Within HSE06-D3(BJ)//r2SCAN+rVV10, the reaction Si-H* + Si2H6 → Si-SiH2(SiH3)* + H2 on H/Si0.5Ge0.5(100)-(2×1) (two H per dimer, one on each atom) (1.22 nm² cell) (remark: not checked against measurements; one random arrangement of the alloy; other bonds change too) is found to have a ΔE, separated reactants → adsorbed products of -0.54 eV, a reaction energy between isolated reactants and isolated products of -0.51 eV and a product desorption energy of 0.04 eV.